CaSn(BO3)2 (R-3), interstitial F; r2SCAN, against HSE06's band edges; donor depth below Ec 4.74 eV
CaNi4O6 (Cmcm); DFT-r2SCAN; maximum atomic magnetic moment μ_max 1.57 μB; saturation magnetisation μ_0M_s 0.00 T; magnitude of the spin polarisation P at the Fermi energy 0.00 %; ferromagnetic stabilization energy relative to the lowest competing magnetic order -28 meV per magnetic atom
hexagonal Cs2NaFeF6 (R-3m), (11-20) surface; r2SCAN+U; surface energy γ 0.4 J m⁻²
triclinic Ir17La27Zn (P1); DFT-r2SCAN; cell volume per atom 27 Å³ per atom
monoclinic Ca3O9Si2Sn (P21/c); DFT-r2SCAN; electron polaron level depth (E_CBM − ε_pol) 2.37 eV; electron self-trapping energy 0.64 eV; electron self-trapping energy at a metal or metalloid site 0.64 eV
Ag8Cu8Zn8Sn7IrSe32 (C2); r2SCAN+rVV10; enthalpy of formation -0.4 eV atom⁻¹
orthorhombic Al2Ca3Ga3 (Cmcm); DFT-r2SCAN; enthalpy of formation -0.5 eV atom⁻¹
trigonal In5Na6Sb6Sn(0001) surface (P31m); the study of adsorption in HSE06 (starting from r2SCAN's structures) (remark: on one of two sides that nearly tie); adsorption energy E_ads of CO calculated with the HSE06 hybrid functional -0.09 eV; HSE06-calculated ΔE_H* − ΔE_CO* 0.02 eV
beta-sodium manganese(III) oxide; r2SCAN+U; shear modulus 71 GPa; Young's modulus E 173 GPa
monoclinic Al2GaP3 (Cc); DFT-r2SCAN; enthalpy of formation -0.7 eV atom⁻¹
monoclinic tantalum trisulphide (P21/m); r2SCAN+rVV10; shear modulus 32 GPa; Young's modulus E 79 GPa [expt.: TaS3 (orthorhombic, C2221): Young's modulus 350 GPa (298 K, along chain axis, vibrating reed)]
monoclinic CdCu2Se3SnTe (Cm), neutral missing selenium atom (VSe); r2SCAN+rVV10; ΔM_tot per vacancy 0.00 μB
V36Rh17IrC18 (P-6m2); DFT-r2SCAN; cell volume per atom 11 Å³ per atom
tetragonal Ba24Ge7O40Sn (I-4m2); r2SCANh; cell volume per atom 17 Å³ per atom
tetragonal CaCu9Ga2 (I41/amd), compare: mixture; RPBE against the same mixture relaxed again; energy above the competing-phase mixture (RPBE) 0.0 meV per atom
GdYFe2O6 (Pmc21), neutral Y vacancy, Y-rich; DFT-r2SCAN; ΔEf 10.4 eV